Simulation summary

Crystal, Space group, System, Functional, Remark, Result, experimental value
LiNiO6Cl, "P312, trigonal", (11-20) in-plane biaxial strain of +2%, GGA-PBEsol, -, computed direct band gap 1.195 eV, -
HfTa4C5, "R-3m, rhombohedral", (0001) in-plane biaxial strain of -1%, r²SCAN, -, density of states within about 0.2 eV of the Fermi energy 0.261 states/eV per atom, -
zinc-blende ZnTe, -, -, GGA-PBE, doubtful, static dielectric constant ε_0 12, static permittivity = 10.1 (300 K)
InSb, Immm, -, GGA-PBEsol, -, density of states within about 0.4 eV of the Fermi energy 0.397 states/eV per atom; energy relative to wurtzite 42.97 meV atom⁻¹, -